At the LAK on r²SCAN geometries level, an O atom (bonded to 2 In and 1 Zn; 2.56 Å from the defect) at an O vacancy holding one H (charge +1; as H on metal; the missing O was bonded to 1 In, 1 Ga and 1 Zn; nearest metals Ga at 1.6 Å, Zn at 2.1 Å, In at 2.5 Å, Zn at 3.0 Å and In at 3.6 Å) in underdense amorphous InGaZnO$_4$ of density 5.24 g/cm³ (remark: such values missed their lab check; a learned potential made the glass) shows a ¹⁷O quadrupolar coupling constant C_Q of -4.91 MHz.